Computed values

## Al3 Mg2 Pt2 (C2/m, #12)
r²SCAN results
field gradient Vzz (Pt): 14.7 ×10²¹ V/m²
field gradient's asymmetry (Pt): 0.80

## monolayer BiI3 stacked on monolayer In2Se3-down
HSE06 with a spin-orbit shift results
theoretical lower sheet's gap: 1.504 eV
theoretical upper sheet's gap: 2.035 eV

## hexagonal Al4SiC4, electron carriers
HSE06 with spin–orbit coupling results
Seebeck coefficient at 900 K (doping 1e+18 per cm³): -607 μV/K
Seebeck coefficient at 900 K (doping 1e+19 per cm³): -410 μV/K
Seebeck coefficient at 900 K (doping 1e+20 per cm³): -220 μV/K
Seebeck coefficient at 900 K (doping 1e+21 per cm³): -70 μV/K

## Al2 N4 Sr3 (C2/c, #15)
r²SCAN results
hole polaron mass: 2.9 m_e

## Ba2 Cd2 Cu2 S5 (C2/m, #12), S vacancy (V(S)), Wyckoff site 2a, x = 0, y = 0, z = 0
DD-RSH-CAM results
transition level above valence band (+2/0): 1.40 eV
transition level below conduction band (+2/0): 1.37 eV

## Ir1 Mn2 Rh1 (I4/mmm, #139)
r2SCAN with spin–orbit coupling results
magnetic anisotropy constant: -7.86 MJ/m³
magnetic anisotropy energy: -1.3 meV per magnetic atom

## Ir1 Si1 Ti1 (P-62m, #189), 193Ir Mössbauer resonance
r²SCAN results
quadrupole splitting (Ir): 0.59 mm/s
field gradient Vzz (Ir): 3.73 ×10²¹ V/m²
field gradient's asymmetry (Ir): 0.32

## F4 Mn1 Tl1 (C2/c, #15)
r2SCAN with spin–orbit coupling results
magnetic anisotropy constant: 0.29 MJ/m³
magnetic anisotropy energy: 0.16 meV per magnetic atom
magnetic anisotropy field: 1.4 T
magnetic hardness parameter: 1.17
bound on the energy product: 53 kJ/m³

## Au1 Pd4 V1 (Pmmm, #47)
r2SCAN with spin–orbit coupling results
magnetic anisotropy constant: 0.28 MJ/m³
magnetic anisotropy energy: 0.16 meV per magnetic atom

## Cu2 Ni15 Sr2 (R-3m, #166)
r2SCAN with spin–orbit coupling results
magnetic anisotropy constant: 0.38 MJ/m³
magnetic anisotropy energy: 0.039 meV per magnetic atom
magnetic anisotropy field: 2.4 T
magnetic hardness parameter: 1.70
bound on the energy product: 33 kJ/m³

## Ag1 In1 Te2 (I-42d, #122), In self-interstitial (In(i))
r2SCAN+rVV10 with HSE06 band edges results
transition level above valence band (+3/+1): 0.34 eV
transition level below conduction band (+3/+1): 0.65 eV

## Ir1 La1 Si2 (R-3m, #166), 193Ir Mössbauer resonance
r²SCAN results
quadrupole splitting (Ir): 3.31 mm/s
field gradient Vzz (Ir): 21.5 ×10²¹ V/m²
field gradient's asymmetry (Ir): 0.00

## Au2 Sn2 Sr1 (I4/mmm, #139)
r²SCAN results
quadrupole coupling size (Au): 79.2 MHz
highest NQR line (Au): 39.6 MHz

## C13H5Cl4N2S (P-1)
HSE06 results
theoretical band gap: 1.5 eV

## I3 K1 O13 V2 (Ima2, #46), r2SCAN-optimized structure
G0W0 and the Bethe-Salpeter equation, for the lowest exciton, which may be dark or indirect results
theoretical optical gap: 2.50 eV

## ferroelectric LiNbO3 (R3c), Hf on Li's site, in the growth that favours it most
r2SCAN with HSE06 band edges results
remark: further charges may be stable
formation energy with Fermi level in mid gap: -3.46 eV

## Co1 K2 O12 Te3 (R-3m, #166)
r²SCAN results
net magnetic moment: 0.0 μB per atom

## Cr1 Ru5 (Amm2, #38)
r2SCAN with spin–orbit coupling results
orbital moments (spins along [0 0.20 1], Cr): 0.008 μB
orbital moments (spins along [0 1 −0.01], Cr): 0.011 μB

## La2AuAlSe5 (Cmc21), 197Au Mössbauer spectrum
r2SCAN+rVV10 results
quadrupole splitting (Au): 3.90 mm/s
field gradient Vzz (Au): 36.2 ×10²¹ V/m²
field gradient's asymmetry (Au): 0.31

## Co7 Nb2 (Fmmm, #69)
r²SCAN results
highest phonon frequency: 383 cm-1
widest phonon gap: 0 cm-1

## Cr1 Mo1 N4 Rb2 (R3, #146)
r²SCAN results
slowest magnon speed: 17 km/s

## amorphous Sb17Se83
r2SCAN+rVV10 results
remark: this method failed its lab check; its conductivities tend to be low
Allen-Feldman thermal conductivity at 300 K: 0.124 W/(m K)

## L12 NbRu3, neutral Nb vacancy (V(Nb)), Nb-rich growth conditions
r²SCAN results
remark: ends as Ru on Nb's site, 4.7 Å from a vacancy of Ru
change of net moment: 0.0 μB

## Ba1 Mg9 Pt2 (I41/amd, #141)
r²SCAN results
field gradient Vzz (Pt): 6.91 ×10²¹ V/m²
field gradient's asymmetry (Pt): 0.77

## Si0.3125Ge0.6875/Si0.875Sn0.125 heterojunction (substrate: Ge(001))
HSE06 with spin–orbit coupling results
remark: the electron barrier from the first layer into the second missed its lab check
hole barrier from the first layer into the second: 0.281 eV
theoretical second layer's gap: 0.733 eV

## Hg1 Mg1 Se2 (I-42d, #122)
r2SCAN+rVV10 results
field gradient Vzz (Hg): 1.04 ×10²¹ V/m²
field gradient's asymmetry (Hg): 0.00

## Fe1 Pt1 Ru1 Ta1 (Pmmm, #47)
r2SCAN with spin–orbit coupling results
orbital moments (spins along b, Fe): 0.053 μB
orbital moments (spins along b, Ru): 0.011 μB
orbital moments (spins along b, Pt): 0.010 μB

## Li2 O4 Os1 (P-1, #2), 189Os Mössbauer resonance
r²SCAN results
quadrupole coupling (Os): 16.07 mm/s
field gradient Vzz (Os): 22.6 ×10²¹ V/m²
field gradient's asymmetry (Os): 0.78

## Cr1 In3 S6 (R3, #146)
r2SCAN with spin–orbit coupling results
magnetic anisotropy constant: 0.0026 MJ/m³
magnetic anisotropy energy: 0.0034 meV per magnetic atom

## Ir1 Mo1 O6 (P21/c, #14), 193Ir Mössbauer resonance
r²SCAN results
quadrupole splitting (Ir): -0.10 mm/s
field gradient Vzz (Ir): -0.63 ×10²¹ V/m²
field gradient's asymmetry (Ir): 0.49

## Ag1 C2 O6 Rb2 (C2/m, #12)
r2SCAN shifted to the HSE06 gap results
refractive index at 589 nm: 1.62

## Ag1 Sr6 Zn1 (I4/mmm, #139)
r²SCAN results
states at the Fermi level: 0.60 per eV per atom